First-principles data

When MnZrI6 [P-31c] is calculated with r2SCAN+U+rVV10, the density is 4.99 g/cm^3 and the decomposition energy (negative if stable) is -3 meV atom⁻¹.

When Bi2CuO4 [P4/ncc] is calculated with r2SCAN+rVV10, the density is 8.79 g/cm^3, the decomposition energy (negative if stable) is -29 meV atom⁻¹ and the E_coh is 4.16 eV atom⁻¹. In the lab, it shows a density of 8.56 g/cm³.

When Y3Ru2Ge3 [Cmcm] is calculated with DFT (r2SCAN), the density is 7.10 g/cm^3, the decomposition energy (negative if stable) is 5 meV atom⁻¹, the E_coh is 5.42 eV atom⁻¹ and the DOS(E_F) is 0.38 per eV per atom.

We ran DFT (r2SCAN) on Ba2TiO3(TeO3) [R3] and found that its density is 5.97 g/cm^3, its decomposition energy (negative if stable) is 102 meV atom⁻¹ and its E_coh is 5.46 eV atom⁻¹.

When K3Cu8Se6 [C2/m] is calculated with DFT (r2SCAN), the density is 5.30 g/cm^3, the decomposition energy (negative if stable) is 14 meV atom⁻¹, the E_coh is 3.43 eV atom⁻¹ and the DOS(E_F) is 0.325 per eV per atom.

When KAlSiO4 [I-4] is calculated with DFT (r2SCAN), the density is 2.44 g/cm^3, the decomposition energy (negative if stable) is 19 meV atom⁻¹ and the E_coh is 5.93 eV atom⁻¹. In the lab, KAlSiO4 (kalsilite, P63) shows a density of 2.618 g/cm³ (X-ray density).

We ran DFT (r2SCAN) on MgCoRuSn [F-43m] and found that its density is 8.37 g/cm^3, its E_coh is 4.07 eV atom⁻¹ and its DOS(E_F) is 0.288 per eV per atom.

We ran DFT (r2SCAN) on La5Re2O12 [Cmmm] and found that its density is 7.17 g/cm^3, its decomposition energy (negative if stable) is 65 meV atom⁻¹, its E_coh is 6.68 eV atom⁻¹ and its DOS(E_F) is 0.20 per eV per atom.

We ran DFT (r2SCAN) on Mn2InSbTe [I4mm] and found that its density is 5.45 g/cm^3 and its E_coh is 3.00 eV atom⁻¹.

We ran DFT (r2SCAN) on Cu2IrO3 [C2/m] and found that its density is 8.64 g/cm^3, its decomposition energy (negative if stable) is 114 meV atom⁻¹, its E_coh is 4.54 eV atom⁻¹ and its DOS(E_F) is 0.31 per eV per atom.

We ran r2SCAN+U on Cs3Cr2Br2Cl7 [Cm] and found that its density is 3.54 g/cm^3 and its decomposition energy (negative if stable) is 15 meV atom⁻¹.

When SmHoIn2O6 [Amm2] is calculated with optB86b-vdW, the density is 8.37 g/cm^3 and the decomposition energy (negative if stable) is 36 meV atom⁻¹.

We ran r2SCAN+rVV10 on Li2PdF6 [P42/mnm] and found that its density is 4.14 g/cm^3, its decomposition energy (negative if stable) is -128 meV atom⁻¹ and its E_coh is 3.77 eV atom⁻¹. In the lab, it shows a density of 4 g/cm³ (Na2SnF6 type, pycnometry).

When ordered In0.5Al0.5F2 [C2] is calculated with DFT (PBE), the density is 2.59 g/cm^3, the decomposition energy (negative if stable) is 50 meV atom⁻¹ and the E_coh is 4.59 eV atom⁻¹.

When Li2CdSiS4 [Pmn21] is calculated with r2SCAN+rVV10, the density is 2.88 g/cm^3, the decomposition energy (negative if stable) is -30 meV atom⁻¹ and the E_coh is 3.85 eV atom⁻¹. Experimentally, it has a density of 2.88 g/cm³ (orthorhombic, X-ray density).

When CoBe4Al [F-43m] is calculated with DFT (r2SCAN), the density is 3.87 g/cm^3, the decomposition energy (negative if stable) is -139 meV atom⁻¹ and the E_coh is 4.25 eV atom⁻¹.